First-principles data

Task: estimate the CHGNet 0.3.0 (machine-learned potential) result for CrSb$_2$ (Pnn2) (-1.2% strain applied along the [010] axis).
Answer: energy relative to the unstrained cell 0.187 meV/atom and uniaxial stress, positive in tension -0.302 GPa

Q: What does r²SCAN give for a sheet of WSeTe (+1.5% biaxial strain in its plane)?
A: The energy relative to the unstrained cell is 6.081 meV/atom and the mean in-plane stress, positive in tension is 1.854 N/m.

Q: What does PBE give for tetragonal WO$_3$ (P4/ncc) (under biaxial strain of +3% in the (100) plane, other dimensions fixed)?
A: The energy relative to the unstrained cell is 15.48 meV/atom and the mean in-plane stress, positive in tension is 6.682 GPa.

Q: What does PET-OMat-S (machine-learned potential) give for HfWO$_4$ (P2$_1$) (+1.5% shear, axes [100] and [010])?
A: The energy relative to the unstrained cell is 1.040 meV/atom and the shear stress is 1.993 GPa.

Q: What does MACE-MPA-0 (machine-learned potential) give for Pb2ZrSnO6 (Amm2) (-1% biaxial strain in the (001) plane)?
A: The energy relative to the unstrained cell is 1.692 meV/atom and the mean in-plane stress, positive in tension is -1.800 GPa.

Q: What does GFN1-xTB (tight binding) give for wurtzite GaAs (-1.5% isotropic strain within the (0001) plane)?
A: The energy relative to the unstrained cell is 4.290 meV/atom and the mean in-plane stress, positive in tension is -1.990 GPa.

Q: What does PBE give for GeSi$_2$O$_6$ (C222) (+1.6% strain along the [100] axis, no transverse cell relaxation) (remark: doubtful)?
A: The energy relative to the unstrained cell is 1.949 meV/atom.

Task: estimate the LDA result for PbCdSn$_2$S$_4$ (C2/m) (-1.5% isotropic strain within the (100) plane).
Answer: energy relative to the unstrained cell 2.815 meV/atom and mean in-plane stress, positive in tension -1.335 GPa

Q: What does EAM (force field) give for TiWCo$_4$ (F$\bar{4}$3m) (-2% strain applied along the [110] axis)?
A: The energy relative to the unstrained cell is 3.571 meV/atom and the uniaxial stress, positive in tension is -4.487 GPa.

Task: estimate the SCAN result for Al$_3$PAs$_2$ (I$\bar{4}$m2) (+2.4% strain applied along the [001] axis).
Answer: energy relative to the unstrained cell 3.459 meV/atom and uniaxial stress, positive in tension 2.146 GPa

Task: estimate the SevenNet-0 (machine-learned potential) result for NiAs-type MoN (P63/mmc) (+0.75% biaxial strain in the (0001) plane).
Answer: energy relative to the unstrained cell 1.948 meV/atom and mean in-plane stress, positive in tension 4.088 GPa

Task: estimate the PBEsol result for MgCd$_2$ZnS$_4$ (P3m1) (-1.2% strain applied along the [11$\bar{2}$0] axis).
Answer: energy relative to the unstrained cell 0.648 meV/atom and uniaxial stress, positive in tension -0.679 GPa

Q: What does PET-OMAD-S (machine-learned potential) give for In$_4$N$_3$As (Amm2) (+1% isotropic strain within the (010) plane)?
A: The energy relative to the unstrained cell is 1.708 meV/atom and the mean in-plane stress, positive in tension is 1.486 GPa.

Task: estimate the SevenNet-0 (machine-learned potential) result for La5YO9 (R3) (+3.6% biaxial strain in the (0001) plane, other dimensions held).
Answer: energy relative to the unstrained cell 32.02 meV/atom and mean in-plane stress, positive in tension 7.388 GPa

Q: What does PBE give for SnOS (P2$_1$3) (+3% strain applied along the [110] axis)?
A: The energy relative to the unstrained cell is 1.524 meV/atom and the uniaxial stress, positive in tension is 0.929 GPa.

Task: estimate the PET-OMAD-S+D3(BJ) (machine-learned potential) result for beta-InSe (-4.5% isotropic strain within the (0001) plane).
Answer: energy relative to the unstrained cell 31.32 meV/atom and mean in-plane stress, positive in tension -4.423 GPa

Task: estimate the PET-OMAD-S (machine-learned potential) result for LaScBiAlO$_6$ (R3) (-3.6% strain along the [1$\bar{1}$00] axis, no transverse cell relaxation).
Answer: energy relative to the unstrained cell 13.66 meV/atom and uniaxial stress, positive in tension -9.376 GPa

Task: estimate the GFN1-xTB (tight binding) result for Al$_3$GaP$_4$ (Cm) (+3.6% strain along the [010] axis, no transverse cell relaxation).
Answer: energy relative to the unstrained cell 9.903 meV/atom and uniaxial stress, positive in tension 3.936 GPa

Q: What does rigid-ion Morse (force field) give for Ruddlesden-Popper Sr$_2$SnO$_4$ (I4/mmm) (under biaxial strain of +2% in the (100) plane, other dimensions fixed)?
A: The energy relative to the unstrained cell is 9.456 meV/atom and the mean in-plane stress, positive in tension is 4.758 GPa.

Task: estimate the PBEsol result for Ga$_2$AlAs$_3$ (Imm2) (+1.6% strain along the [010] axis, no transverse cell relaxation).
Answer: energy relative to the unstrained cell 2.345 meV/atom and uniaxial stress, positive in tension 2.052 GPa

Q: What does PET-OMat-S (machine-learned potential) give for Nb3W3Zn4 (Amm2) (-3.6% biaxial strain in the (010) plane, other dimensions held)?
A: The energy relative to the unstrained cell is 61.84 meV/atom and the mean in-plane stress, positive in tension is -18.98 GPa.

Q: What does rev-vdW-DF2 give for PBr$_3$ (P6$_3$) (-0.5% isotropic strain within the (0001) plane)?
A: The energy relative to the unstrained cell is 0.147 meV/atom and the mean in-plane stress, positive in tension is -0.066 GPa.

Q: What does MACE-MPA-0+D3(BJ) (machine-learned potential) give for MoSSe (P$\bar{6}$m2) (-1% strain applied along the [11$\bar{2}$0] axis)?
A: The energy relative to the unstrained cell is 1.348 meV/atom and the uniaxial stress, positive in tension is -2.308 GPa.

Q: What does PBEsol give for Cd$_2$TiSnO$_6$ (R3) (+1.6% isotropic strain within the (0001) plane)?
A: The energy relative to the unstrained cell is 5.134 meV/atom and the mean in-plane stress, positive in tension is 4.780 GPa.